near-interfacial V_Ge center in a HfO2-on-Ge(001) stack, 4.7 Å into the Ge from interface 1, the upper (001) face of Ge against HfO2, at a site bonded to 4 Ge by DFT (r2SCAN) (remark: one site in one model; one charge is only metastable; not converged with the cell's size; the same calculation in HSE06 missed its lab check) -> transition level above valence band of Ge (0/-1) -0.09 eV, transition level above valence band of Ge (-2/-3) 0.57 eV, transition level above valence band of Ge (-3/-4) 0.85 eV
Ge3≡Ge• dangling bond near the GeO2/Ge(110) interface, 0.7 Å into the Ge from interface 2 by TASK (remark: one site in one model; the same calculation in HSE06 failed its lab check on Si and SiC) -> transition level above valence band of Ge (0/-1) 0.07 eV
interstitial H near the SiO2/Ge(001) interface, 4.2 Å into the Ge from interface 2, bonded to 2 Ge at charge +1, bonded to 1 Ge at charge -1 by DFT (r2SCAN) (remark: one site in one model; its depth differs with its charge; the same calculation in HSE06 missed its lab check) -> transition level above valence band of Ge (+1/0) 0.17 eV, transition level above valence band of Ge (0/-1) 0.18 eV